First-principles data

According to r²SCAN shifted to the HSE06 gap, Ca2AlTaO6 (I4/m, #87) has an onset of direct absorption at 1 per μm of 5.76 eV, a calculated onset above band gap of 0.15 eV, an onset of direct absorption at 10 per μm of 6.20 eV, a direct absorption at 589 nm of 0.00 per μm and an efficiency of an ideal solar cell 0.5 μm thick by direct absorption of 0.0 %.
At the DFT-r2SCAN level, YMg9Zn3 (C2/m, #12) shows an interband ε2 (3 eV) of 8.4 and an interband ε2 (5 eV) of 2.0.
According to r²SCAN+rVV10 shifted to the HSE06 gap, C3H2CuN7 (P21/c) has a refractive index at 589 nm (at 37° from c) of 1.74, a refractive index at 589 nm (at 53° from a) of 2.10 and a refractive index at 589 nm (along b) of 2.14.
According to DFT-r2SCAN, InGaMoO6 (P42nm, #102) has a hole mass (in the ab plane) of 1.8 m_e and a hole mass (along c) of 2.4 m_e.
According to r²SCAN shifted to the HSE06 gap + spin-orbit coupling, Ba2SrUO6 (Fm-3m, #225) has an onset of direct absorption at 10 per μm of 5.69 eV, a direct absorption at 589 nm of 0.00 per μm and an efficiency of an ideal solar cell 0.5 μm thick by direct absorption of 0.0 %.
According to DFT-r2SCAN, YCuW2O8 (P-1, #2) has a mean electron effective mass of 1.80 electron masses.
At the DFT-r2SCAN level, the Mössbauer hyperfine parameters of 237Np in Sc3Np(BO3)4 (R3, #146) shows an isomer shift against NpAl2 (Np) of 34 mm/s.
At the DFT-r2SCAN level, FeCo15Ni4 (P4/mmm, #123) shows a resistivity times mean free path along worst axis of 9.51 ×10⁻¹⁶ Ω m² and a spin polarisation of current of 69 %.
At the r²SCAN+rVV10 level, C5H5ClN4 (Cmce) shows a formation energy of -0.06 eV per atom.
According to DFT-r2SCAN, Pt8Ga2Ge (C2/m) has a width of hyperbolic range of 0.00 eV and a mean interband ε2 from 800 to 2500 nm of 47.
At the r²SCAN+U shifted to the HSE06 gap level, La5Mo2O12 (P1, #1) shows a refractive index at long wavelengths of 2.16, an electronic permittivity of 4.66, a refractive index at 589 nm of 2.25, a birefringence at long wavelengths of 0.152, a birefringence at 589 nm of 0.207 and an onset of direct absorption at 1 per μm of 1.82 eV.
According to DFT-r2SCAN, YCuMg14O16 (P4/mmm, #123) has a hole mass (along c) of 1.3 m_e.
According to r²SCAN+rVV10 shifted to the HSE06 gap, C2H6Cd3I6N2O2 (Pnnm, #58) has an onset of direct absorption at 1 per μm of 3.83 eV, a calculated onset above band gap of 0.48 eV, an onset of direct absorption at 10 per μm of 4.26 eV, a direct absorption at 589 nm of 0.00 per μm and an efficiency of an ideal solar cell 0.5 μm thick by direct absorption of 0.5 %.
At the r²SCAN+U level, NaTiVCl6 (C2/c) shows a mean Bader basin volume (Na) of 9.6 Å³, a mean Bader basin volume (Ti) of 9.6 Å³, a mean Bader basin volume (V) of 11.3 Å³ and a mean Bader basin volume (Cl) of 30.3 Å³.
According to r²SCAN+rVV10, FrCu2IBr2 (P21/m, #11) has an energy above hull of 0.0 meV/atom, a density of 5.80 g/cm³ and a formation energy with spin-orbit coupling of -0.860 eV/atom.
At the DFT-r2SCAN level, RbRa4O5 (C2/m, #12) shows a volume of 23.2 Å³ per atom.
At the DFT-r2SCAN level, TaRhCu (Imm2, #44) shows an elastic constant (C44) of 124 GPa, an elastic constant (C55) of 60.6 GPa and an elastic constant (C66) of 135 GPa.
At the DFT-r2SCAN level, Sc2CuAl9 (P4/mmm, #123) shows a mean Bader charge (Sc) of 1.26 e, a mean Bader charge (Cu) of -0.81 e and a mean Bader charge (Al) of -0.19 e.
According to DFT-r2SCAN, SmPS (Pnma, #62) has a shear modulus of 52.8 GPa, a Young's modulus of 131 GPa, a Poisson ratio of 0.24, a density of 5.58 g/cm³, a hydrostatic bulk modulus of 83.3 GPa and a universal anisotropy index of 0.37.
At the DFT-r2SCAN level, Ca2TiPd3As4 (P-4m2, #115) shows a mean spins with what they induce (Ti) of 0.21 μB.
At the r²SCAN+rVV10 level, BaIn2Se4 (Fddd, #70) shows a mean electron effective mass of 0.26 electron masses.
At the DFT-HSE06 level, NaNb2O4(AsO4) (P21/c, #14) shows a calculated least direct gap of 4.47 eV and a calculated band gap with spin-orbit coupling of 4.45 eV.
According to DFT-r2SCAN, Ba2RhIrZn6 (R-3m, #166) has a field gradient Vzz (Zn) of -13.4 ×10²¹ V/m², a field gradient's asymmetry (Zn) of 0.11, a quadrupole coupling size (Zn) of 39.4 MHz and a highest NQR line (Zn) of 11.8 MHz.
According to r²SCAN+U, Ba2Ac2Fe4O11 (Cmmm, #65) has a mean Bader basin volume (Ba) of 21.6 Å³, a mean Bader basin volume (Fe) of 8.2 Å³, a mean Bader basin volume (Ac) of 19.8 Å³ and a mean Bader basin volume (O) of 12.7 Å³.